First-principles data

iPrOH adsorbed on bare W(110), coverage 0.88 per nm², intact; rev-vdW-DF2; shortest O-W bond length between adsorbate and surface 2.19 angstrom